Simulation summary

With r²SCAN + Boltzmann transport with a constant mean free path, we obtain for Zr2Ni7 in C2/m (r2SCAN structure, axes a < c < b) (remark: not checked against measurements) a transverse orbital magnetoresistance Δρ/ρ at Bλ = 100 T nm (averaged over three axes) of 2.6 %, a transverse orbital magnetoresistance Δρ/ρ at Bλ = 1000 T nm (averaged over three axes) of 61 %, a longitudinal orbital MR ratio [ρ(B) − ρ(0)]/ρ(0) at Bℓ = 100 T nm, three-axis mean of 1.2 % and a longitudinal orbital MR ratio [ρ(B) − ρ(0)]/ρ(0) at Bℓ = 1000 T nm, three-axis mean of 22 %.
Calculations on La$_{2}$BiN in P4/nmm, tetragonal (structure optimized with r2SCAN) with LAK + Boltzmann transport with a constant mean free path (remark: not checked against measurements; without dispersion, so weakly bound layers or chains may lie too far apart; its Fermi surface is small, so slight doping could change this greatly; it has a gap, or nearly one, in some functional, so may be no metal) yield a transverse orbital magnetoresistance Δρ/ρ at Bλ = 100 T nm (averaged over three axes) of 6.3 %, a transverse orbital magnetoresistance Δρ/ρ at Bλ = 1000 T nm (averaged over three axes) of 160 %, a longitudinal orbital MR ratio [ρ(B) − ρ(0)]/ρ(0) at Bℓ = 100 T nm, three-axis mean of 0.61 % and a longitudinal orbital MR ratio [ρ(B) − ρ(0)]/ρ(0) at Bℓ = 1000 T nm, three-axis mean of 3.7 %.
With LAK + Boltzmann transport with a constant mean free path, we obtain for Ba$_{2}$Mg$_{3}$Si$_{4}$ in C2/m, monoclinic (relaxed using the r2SCAN functional, b the shortest axis and c the longest) (remark: not checked against measurements) a transverse orbital magnetoresistance Δρ/ρ at Bλ = 100 T nm (averaged over three axes) of 7.8 %, a transverse orbital magnetoresistance Δρ/ρ at Bλ = 1000 T nm (averaged over three axes) of 220 %, a longitudinal orbital MR ratio [ρ(B) − ρ(0)]/ρ(0) at Bℓ = 100 T nm, three-axis mean of 3.4 % and a longitudinal orbital MR ratio [ρ(B) − ρ(0)]/ρ(0) at Bℓ = 1000 T nm, three-axis mean of 45 %.
With LAK + Boltzmann transport with a constant mean free path, we obtain for LuOs3B2 in P6/mmm (r2SCAN structure) (remark: not checked against measurements) a transverse orbital magnetoresistance Δρ/ρ at Bλ = 100 T nm (averaged over three axes) of 2.6 %, a transverse orbital magnetoresistance Δρ/ρ at Bλ = 1000 T nm (averaged over three axes) of 48 %, a longitudinal orbital MR ratio [ρ(B) − ρ(0)]/ρ(0) at Bℓ = 100 T nm, three-axis mean of 1.4 % and a longitudinal orbital MR ratio [ρ(B) − ρ(0)]/ρ(0) at Bℓ = 1000 T nm, three-axis mean of 19 %.